Calculated properties

- MoN (molybdenum mononitride) in Pm-3m, C on the N site (C_{N}), substitution level 1/12: r²SCAN lattice parameter along the a axis 4.102 Å, ⟨d_NN⟩ (dopant site, 4-fold coordination) 2.052 Å, change in average atomic volume 0.637 %
- BaAl4 in I4/mmm, In on the Al site (In_{Al}) (5-fold site), doped at 1 in 20, biaxially strained by -1.5% in the (001) plane: GGA-PBEsol lattice parameter along the a axis 4.442 Å, unit-cell parameter c 11.44 Å, ⟨d_NN⟩ (dopant site, 5-fold coordination) 2.773 Å, change in average atomic volume 0.633 %